Simulation summary

Within r2SCAN+rVV10 with HSE06 band edges, monoclinic Cu<sub>2</sub>GeSe<sub>3</sub>(010) deposited on orthorhombic GeSe(001) is found to have a valence offset (film less substrate) of 0.22 eV and a conduction offset (film less substrate) of -0.63 eV.
Within r2SCAN+rVV10 with HSE06 band edges, 1L-WSe<sub>2</sub>/Co(10-10) (remark: this method failed a lab check: a barrier's change between two contacts, against spectra) is found to have an electron barrier of 0.714 eV and a hole barrier of 1.036 eV.
Within dielectric-dependent PBE0, a film of a-Nb<sub>0.9</sub>Mg<sub>0.1</sub>O<sub>1.43</sub>N<sub>0.61</sub> on GaN (remark: a learned potential made the glass) is found to have a computed insulator gap of 3.285 eV.
Within DFT (r2SCAN), a Sb contact on BP(001) is found to have an interface energy of 1.26 J/m².